DFT results

Formula	Theory	Grain-boundary energy γ$_{GB}$ [J/m²]
Σ5 (100) twist grain boundary in Mo (structure 2)	LDA (VASP, on a learned potential's structure)	2.56